Calculated properties

| compound | case | functional | remark | result |
|---|---|---|---|---|
| clean monoclinic ZrO2(-111) slab | surface O atom (bonded to 2 Zr, and to Si of the adsorbate; 0.2 Å above the adsorbate-free surface's top heavy atom) beside reacted SiH3Cl (split into SiH3 (on O) and Cl (on Zr)), coverage 0.75 × 10¹⁴ cm⁻² | HSE06 ΔSCF on r²SCAN+rVV10 geometries | its lab check passed, but had no case like this; other products may be lower | O 1s core-level binding energy (CLBE, from the surface's pre-adsorption vacuum level, aligned to one measured peak) 536.20 eV; O 1s relative binding energy (substrate line set to zero) 1.02 eV |
| (110) surface of copper, initially bare, with 5.6 nitrogen atoms added per square nanometer | recoil ejection of N from the surface, T = 0 K, cell area A = 0.72 nm², outward recoil ⊥ surface, outermost N bound to 4 substrate Cu atoms | DFT (r2SCAN) | this method missed its lab check on differences between elements' cohesive energies | unrelaxed removal energy of neutral N (all atoms fixed) 5.21 eV |